DFT results

Within transition-state theory on HSE06-D3(BJ)//r2SCAN+rVV10 with a CCSD(T) cluster correction, the reaction Si2H6(g) → Si2H5* + H* (dissociative adsorption) at the two atoms of one dimer (bare Si and bare Si) on otherwise Br-covered Si(001) with a (2×1) reconstruction (surface cell area 2.36 nm²) (remark: r2SCAN+rVV10 missed its lab check on barriers) is found to have a decadic logarithm of the rate per available site in 1/s, from the gas phase over the barrier, at 1 Torr and 400 °C of 3.5, a decadic logarithm of the rate per available site in 1/s, from the gas phase over the barrier, at 1 Torr and 600 °C of 3.0, a decadic logarithm of the rate per available site in 1/s, from the gas phase over the barrier, at 1 Torr and 800 °C of 2.8, a decadic logarithm of the rate per available site in 1/s, from the gas phase over the barrier, at 1 Torr and 1000 °C of 2.7, a log10 of the rate coefficient in s⁻¹ for crossing the barrier out of the adsorbed state at 400 °C of 10.4 and a log10 of the rate coefficient in s⁻¹ for crossing the barrier out of the adsorbed state at 600 °C of 10.8.

The etch step (*Ge)2SiCl2 + HCl(g) → (*Ge)SiCl3 + *GeH (HCl breaking the Si-Ge back bond; once the site has reacted with 1 Cl2) on Si₀.₅Ge₀.₅(100)-2×1 with one Cl saturating the dangling bond of each dimer atom (Si site with initial bond lengths Si-Cl 2.03, 2.09 Å and Si-Ge 2.37, 2.43 Å, breaking the 2.37 Å bond, 1.22 nm² cell) was studied in transition-state theory on RPBE//r2SCAN+rVV10 (remark: r2SCAN+rVV10 missed its lab check on barriers; a lower path may exist; includes the strain of a crowded layer; one random arrangement of the alloy; other bonds change too), where its log base 10 of the number of barrier crossings per second per open site from the gas at 25 °C and 1 Torr equals -33.3, its log base 10 of the number of barrier crossings per second per open site from the gas at 250 °C and 1 Torr equals -18.1 and its log base 10 of the number of barrier crossings per second per open site from the gas at 600 °C and 1 Torr equals -9.8.

The etch step (*O)3SiH + H2O(g) → (*O)2SiH(OH) + *OH (H2O breaking the Si-O back bond) on hydroxylated α-cristobalite SiO₂(101) surface with a single-silanol density of 4.9 OH/nm² (surface unit cell of 1.63 nm²) was studied in transition-state theory on rev-vdW-DF2//r2SCAN+rVV10 (remark: r2SCAN+rVV10 missed its lab check on barriers), where its log10 of the rate in s⁻¹ at which a free site reacts over the barrier with the gas at 1 Torr, 25 °C equals -17.2, its log10 of the rate in s⁻¹ at which a free site reacts over the barrier with the gas at 1 Torr, 250 °C equals -9.0, its log10 of the rate in s⁻¹ at which a free site reacts over the barrier with the gas at 1 Torr, 600 °C equals -4.4, its log10 of the unimolecular rate constant in s⁻¹ at 25 °C, adsorbed state to transition state equals -16.5, its log10 of the unimolecular rate constant in s⁻¹ at 250 °C, adsorbed state to transition state equals -4.3 and its log10 of the unimolecular rate constant in s⁻¹ at 600 °C, adsorbed state to transition state equals 2.2.

The reaction GaCH3(g) + NH2* → NH(GaH(CH3))* (insertion in a surface bond) at a surface Ga atom on H-passivated GaN(0001), except at the reaction site (H on 3 of every 4 surface atoms, including a neighbouring Ga, 1.05 nm² slab cell) was studied in transition-state theory on r2SCAN+rVV10 (remark: not checked against measurements; a higher saddle may lie on the way; the surface rearranged as it relaxed), where its decadic logarithm of the rate per available site in 1/s, from the gas phase over the barrier, at 1 Torr and 1100 °C equals 4.0, its log10 of the rate coefficient in s⁻¹ for crossing the barrier out of the adsorbed state at 700 °C equals 0.7, its log10 of the rate coefficient in s⁻¹ for crossing the barrier out of the adsorbed state at 900 °C equals 2.8 and its log10 of the rate coefficient in s⁻¹ for crossing the barrier out of the adsorbed state at 1100 °C equals 4.3.

Within transition-state theory on ωB97M-V//r2SCAN+rVV10, the etch step (*N)2(*NH)Si(NH2) + HF(g) → (*N)(*NH)SiF(NH2) + *NH (HF breaking the Si-N back bond (to *N)) on β-Si₃N₄(0001) with surface densities of 6.0 NH₂/nm² and 6.0 NH/nm² (surface unit cell of 1.50 nm²) (remark: r2SCAN+rVV10 missed its lab check on barriers; a higher saddle may lie on the way) is found to have a log10 of the rate in s⁻¹ at which a free site reacts over the barrier with the gas at 1 Torr, 250 °C of -9.3, a log10 of the rate in s⁻¹ at which a free site reacts over the barrier with the gas at 1 Torr, 600 °C of -4.6, a log10 of the unimolecular rate constant in s⁻¹ at 25 °C, adsorbed state to transition state of -18.7, a log10 of the unimolecular rate constant in s⁻¹ at 250 °C, adsorbed state to transition state of -5.4 and a log10 of the unimolecular rate constant in s⁻¹ at 600 °C, adsorbed state to transition state of 1.8.

Within transition-state theory on RPBE//r2SCAN+rVV10, the etch step (*Ge)2(*GeCl)GeCl + HCl(g) → (*Ge)2GeCl2 + *GeHCl (HCl breaking the Ge-Ge dimer bond) on Ge(100) 2×1 with both atoms of every dimer bearing one Cl (surface unit cell of 1.28 nm²) (remark: r2SCAN+rVV10 missed its lab check on barriers) is found to have a log10 of the rate in s⁻¹ at which a free site reacts over the barrier with the gas at 1 Torr, 25 °C of -30.8, a log10 of the rate in s⁻¹ at which a free site reacts over the barrier with the gas at 1 Torr, 250 °C of -16.3 and a log10 of the rate in s⁻¹ at which a free site reacts over the barrier with the gas at 1 Torr, 600 °C of -8.4.

Within transition-state theory on HSE06-D3(BJ)//r2SCAN+rVV10 with a CCSD(T) cluster correction, the reaction Si2H6(g) → SiH3* + SiH3* (dissociative adsorption) at the two atoms of one dimer (bare Si and bare Si) on H-terminated Si₀.₇₅Ge₀.₂₅(001)-(2×1) apart from the reaction site (surface cell area 2.41 nm²) (remark: r2SCAN+rVV10 missed its lab check on barriers; one random arrangement of the alloy) is found to have a decadic logarithm of the rate per available site in 1/s, from the gas phase over the barrier, at 1 Torr and 400 °C of 0.6, a decadic logarithm of the rate per available site in 1/s, from the gas phase over the barrier, at 1 Torr and 600 °C of 0.9, a decadic logarithm of the rate per available site in 1/s, from the gas phase over the barrier, at 1 Torr and 800 °C of 1.1, a decadic logarithm of the rate per available site in 1/s, from the gas phase over the barrier, at 1 Torr and 1000 °C of 1.3, a log10 of the rate coefficient in s⁻¹ for crossing the barrier out of the adsorbed state at 400 °C of 8.7 and a log10 of the rate coefficient in s⁻¹ for crossing the barrier out of the adsorbed state at 600 °C of 9.5.

Within transition-state theory on r2SCAN+rVV10, the reaction H(g) + Cl* → HCl(g) (abstraction by a radical) at a surface Si atom on 4H-SiC (112̄0) surface with the remaining sites H-covered (H bonded to a neighbouring C, A = 1.07 nm² per cell) (remark: this method missed its lab check on barriers) is found to have a decadic logarithm of the rate per available site in 1/s, from the gas phase over the barrier, at 1 Torr and 1100 °C of 3.9, a decadic logarithm of the rate per available site in 1/s, from the gas phase over the barrier, at 1 Torr and 1350 °C of 4.2 and a decadic logarithm of the rate per available site in 1/s, from the gas phase over the barrier, at 1 Torr and 1600 °C of 4.4.